With PET-MAD-S 1.6 (machine-learned potential), we obtain for hexagonal Ti3S4 (P63/m) a VRH shear modulus G of 49.80 GPa, a Young's modulus E in the Hill approximation of 121.0 GPa, an elastic constant C11 of 124.1 GPa, an elastic constant C12 of 43.17 GPa, an elastic constant C13 of 40.91 GPa and an elastic constant C33 of 139.7 GPa. Calculations on Zr3TiGaAl3 (Pm) with MACE-MPA-0 (machine-learned potential) yield a VRH shear modulus G of 57.34 GPa, a Young's modulus E in the Hill approximation of 146.2 GPa, a highest phonon frequency at q = 0 for the cell used in the calculation of 289.9 cm^-1 and a mixing energy relative to Ti4GaAl3 and Zr4GaAl3 in the Pmmm structure of 23.39 meV atom⁻¹. With MACE-MPA-0 (machine-learned potential), we obtain for monoclinic NbVO5 (Cc) a VRH shear modulus G of 54.18 GPa and a Young's modulus E in the Hill approximation of 136.5 GPa. Calculations on KCuS2 (Cmcm) with DFT-PBEsol yield a VRH shear modulus G of 7.63 GPa, a Young's modulus E in the Hill approximation of 20.32 GPa, a Voigt-Reuss-Hill Poisson ratio ν_VRH of 0.331, a longitudinal wave velocity of the polycrystalline aggregate of 3.535 km s⁻¹ and an isotropic aggregate V_S of 1.776 km s⁻¹. Calculations on In5AlN4AsP (Cm) with PET-MAD-S 1.6 (machine-learned potential) yield a VRH shear modulus G of 43.61 GPa, a Young's modulus E in the Hill approximation of 114.9 GPa, a highest phonon frequency at q = 0 for the cell used in the calculation of 677.6 cm^-1 and a mixing energy relative to In5AlN4P2 and In5AlN4As2 in the Cm structure of -3.003 meV atom⁻¹. Calculations on Ba3SrBi2 (Immm) with PET-OMAD-S (machine-learned potential) yield a VRH shear modulus G of 14.20 GPa and a Young's modulus E in the Hill approximation of 35.23 GPa. Calculations on PuNi3-type ThFe3 with SevenNet-0 (machine-learned potential) yield a VRH shear modulus G of 25.49 GPa, a Young's modulus E in the Hill approximation of 70.95 GPa, an elastic constant C11 of 146.7 GPa, an elastic constant C12 of 95.45 GPa, an elastic constant C13 of 88.19 GPa and an elastic constant C33 of 146.1 GPa. With SevenNet-l3i5 (machine-learned potential), we obtain for rhombohedral Ga4C (R-3m) a VRH shear modulus G of 10.71 GPa, a Young's modulus E in the Hill approximation of 29.96 GPa, an elastic constant C11 of 58.66 GPa, an elastic constant C12 of 43.37 GPa, an elastic constant C13 of 37.64 GPa and an elastic constant C33 of 92.78 GPa. With PBE+D4, we obtain for tetragonal Ba2CaNBi (P4/mmm) (remark: doubtful) a VRH shear modulus G of 31.79 GPa, a Young's modulus E in the Hill approximation of 75.76 GPa, a Voigt-Reuss-Hill Poisson ratio ν_VRH of 0.192, a longitudinal wave velocity of the polycrystalline aggregate of 3.826 km s⁻¹, an isotropic aggregate V_S of 2.363 km s⁻¹ and an elastic-constant Debye temperature T_D of 246.1 K. With PET-MAD-S 1.6+D3(BJ) (machine-learned potential), we obtain for orthorhombic In2Te5 (Cmc21) a VRH shear modulus G of 9.54 GPa, a Young's modulus E in the Hill approximation of 24.52 GPa and a Voigt-Reuss-Hill Poisson ratio ν_VRH of 0.285. Calculations on monoclinic Sn2Si3CGe4 (Cm) with PET-OMat-S (machine-learned potential) yield a VRH shear modulus G of 37.57 GPa, a Young's modulus E in the Hill approximation of 95.07 GPa, a highest phonon frequency at q = 0 for the cell used in the calculation of 664.4 cm^-1 and a mixing energy relative to Si5CGe4 and Sn5CGe4 in the Imm2 structure of 57.44 meV atom⁻¹. With SevenNet-l3i5 (machine-learned potential), we obtain for trigonal HfMoCN (P3m1) a VRH shear modulus G of 114.8 GPa, a Young's modulus E in the Hill approximation of 304.4 GPa, an elastic constant C11 of 418.5 GPa, an elastic constant C12 of 193.9 GPa, an elastic constant C13 of 215.0 GPa and an elastic constant C33 of 576.4 GPa. With SevenNet-l3i5 (machine-learned potential), we obtain for monoclinic ordered In0.25Al0.5Ga0.25As0.25P0.25Sb0.5 (Cm) a VRH shear modulus G of 24.60 GPa, a Young's modulus E in the Hill approximation of 64.13 GPa, a highest phonon frequency at q = 0 for the cell used in the calculation of 346.4 cm^-1 and a mixing energy relative to InGa3AsPSb2 and InAl3AsPSb2 in the Cm structure of 1.946 meV atom⁻¹. With PET-MAD-S 1.6 (machine-learned potential), we obtain for hexagonal Li5Zn (P-62m) a VRH shear modulus G of 10.27 GPa, a Young's modulus E in the Hill approximation of 26.50 GPa, a highest phonon frequency at q = 0 for the cell used in the calculation of 368.8 cm^-1, a Voigt-Reuss-Hill Poisson ratio ν_VRH of 0.290, a longitudinal wave velocity of the polycrystalline aggregate of 4.684 km s⁻¹ and an isotropic aggregate V_S of 2.549 km s⁻¹. With PET-OMat-S (machine-learned potential), we obtain for monoclinic TiNb2Al9 (C2/m) a VRH shear modulus G of 88.21 GPa, a Young's modulus E in the Hill approximation of 212.3 GPa, a Voigt-Reuss-Hill Poisson ratio ν_VRH of 0.203, a longitudinal wave velocity of the polycrystalline aggregate of 7.577 km s⁻¹, an isotropic aggregate V_S of 4.623 km s⁻¹ and an elastic-constant Debye temperature T_D of 603.5 K. With SevenNet-0 (machine-learned potential), we obtain for monoclinic ordered Sc0.6Ga0.4N (C2/m) a VRH shear modulus G of 115.8 GPa and a Young's modulus E in the Hill approximation of 293.1 GPa. With MACE-MPA-0 (machine-learned potential), we obtain for tetragonal Ti4AlSi3 (I4/mmm) a VRH shear modulus G of 55.42 GPa, a Young's modulus E in the Hill approximation of 147.9 GPa, an elastic constant C11 of 234.6 GPa, an elastic constant C12 of 68.68 GPa, an elastic constant C13 of 129.7 GPa and an elastic constant C33 of 221.8 GPa. Calculations on beta-HgS (F-43m) with DFT-PBE (remark: doubtful) yield a VRH shear modulus G of 17.29 GPa, a Young's modulus E in the Hill approximation of 47.82 GPa, an elastic constant C44 of 27.53 GPa, an isotropic aggregate V_S of 1.531 km s⁻¹ and an elastic-constant Debye temperature T_D of 173.3 K. In experiments on it, the C44 is 26.4 GPa (β, 300 K). In experiments on HgS (cinnabar, P3121), the transverse speed of sound is 1.27 km/s. In experiments on HgS (phase not stated), the Debye temperature is 152 K (calorimetric, extrapolated to 0 K). Calculations on ScAlN2 (P4/mmm) with MACE-MPA-0 (machine-learned potential) yield a VRH shear modulus G of 152.6 GPa, a Young's modulus E in the Hill approximation of 373.1 GPa, a mixing energy relative to ScN and AlN in the Fm-3m structure of 198.2 meV atom⁻¹, a Voigt-Reuss-Hill Poisson ratio ν_VRH of 0.223, a longitudinal wave velocity of the polycrystalline aggregate of 10.28 km s⁻¹ and an isotropic aggregate V_S of 6.135 km s⁻¹. With DFT-PBEsol, we obtain for MgZnO2 (P-4m2) a VRH shear modulus G of 42.32 GPa, a Young's modulus E in the Hill approximation of 114.7 GPa, an elastic constant C11 of 215.0 GPa, an elastic constant C12 of 70.70 GPa, an elastic constant C13 of 118.9 GPa and an elastic constant C33 of 148.8 GPa. With PET-OMat-S (machine-learned potential), we obtain for Ga2Al2As3Bi (Pm) a VRH shear modulus G of 32.30 GPa, a Young's modulus E in the Hill approximation of 80.49 GPa and a Voigt-Reuss-Hill Poisson ratio ν_VRH of 0.246. With MACE-MPA-0 (machine-learned potential), we obtain for rhombohedral Pb3CdTe4 (R-3m) a VRH shear modulus G of 15.03 GPa, a Young's modulus E in the Hill approximation of 40.09 GPa, an elastic constant C11 of 56.97 GPa, an elastic constant C12 of 32.89 GPa, an elastic constant C13 of 30.24 GPa and an elastic constant C33 of 60.10 GPa. Calculations on orthorhombic MgHfB4 (Pmmm) with PET-OMAD-S (machine-learned potential) yield a VRH shear modulus G of 174.4 GPa, a Young's modulus E in the Hill approximation of 403.2 GPa and a Voigt-Reuss-Hill Poisson ratio ν_VRH of 0.156. Calculations on Zn4S3O (P-43m) with SevenNet-0 (machine-learned potential) yield a VRH shear modulus G of 29.28 GPa, a Young's modulus E in the Hill approximation of 77.11 GPa, a mixing energy relative to ZnO and ZnS in the F-43m structure of 82.02 meV atom⁻¹, a Voigt-Reuss-Hill Poisson ratio ν_VRH of 0.317, a longitudinal wave velocity of the polycrystalline aggregate of 5.035 km s⁻¹ and an isotropic aggregate V_S of 2.607 km s⁻¹.